Calculations on a (20-1)-oriented monoclinic iron chromium sulfide surface (space group C2/m) with RPBE yield a DFT-RPBE adsorption energy E<sub>ads</sub> of C of 4.48 eV. With r2SCAN, we obtain for triclinic Zr<sub>3</sub>SbO<sub>8</sub> (space group P1) a ΔE<sub>f</sub> of -3.12 eV per atom. Calculations on tetragonal VSr<sub>2</sub>KO<sub>5</sub> (space group I4/mcm) with r2SCAN yield a shear elastic modulus of 42 GPa and a tensile modulus of 105 GPa. With r2SCAN+rVV10, we obtain for a (100)-oriented orthorhombic Mg<sub>17</sub>Sb<sub>4</sub>Te<sub>11</sub> surface (space group Imm2) an E<sub>surf</sub> of 0.48 J/m^2. Calculations on Na2Si3O7 (space group Cmc21) with HSE06 yield a calculated E<sub>g</sub> of 6.52 eV. Calculations on Ti7MoN8 (space group Cmmm) with r2SCAN yield a shear elastic modulus of 189 GPa and a tensile modulus of 469 GPa. Calculations on triclinic Cu<sub>3</sub>Ge<sub>2</sub>Nb<sub>2</sub>O<sub>12</sub> (space group P-1) with r2SCAN+U yield a calculated density of 5.22 g/cm3 and a ΔE vs. competing phases of 53 meV per atom. Calculations on the (110) surface of ZrRuPo (space group F-43m) with r2SCAN yield an ionization potential (IP) of 3.84 eV. With r2SCAN+rVV10, we obtain for a (11-20)-oriented hexagonal Bi<sub>3</sub>Th<sub>5</sub> surface (space group P6<sub>3</sub>/mcm) an E<sub>surf</sub> of 1.20 J/m^2. With r2SCAN, we obtain for rhombohedral ordered NiSe<sub>0.5</sub>S<sub>0.5</sub> (space group R3m) a calculated density of 6.35 g/cm3, a ΔE vs. competing phases of 30 meV per atom, a cohesive energy (E<sub>coh</sub>) of 4.08 eV per atom and a total DOS at the Fermi energy of 0.37 per eV per atom. With r2SCAN, we obtain for tetragonal Ni<sub>5</sub>Li<sub>2</sub>H<sub>3</sub> (space group I4/mmm) an average volume per atom of 8.3 Å3/atom. Calculations on orthorhombic VMgRbO<sub>4</sub> (space group Pnma) with r2SCAN yield a calculated density of 2.89 g/cm3, a ΔE vs. competing phases of 21 meV per atom and a cohesive energy (E<sub>coh</sub>) of 5.31 eV per atom. With r2SCAN, we obtain for Be4Al6O12S (space group I-43m) a shear elastic modulus of 63 GPa and a tensile modulus of 163 GPa. With r2SCAN, we obtain for TiSi2O6 (space group Cc) a calculated density of 2.55 g/cm3, a ΔE vs. competing phases of 63 meV per atom and a cohesive energy (E<sub>coh</sub>) of 6.51 eV per atom. With PBEsol, we obtain for a (210)-oriented CsCl-type InRh surface an E<sub>surf</sub> of 1.54 J/m^2. With rev-vdW-DF2, we obtain for rhombohedral Pb<sub>2</sub>TeI<sub>2</sub> (space group R-3m) a net magnetic moment μ of 0.00 Bohr magnetons per atom.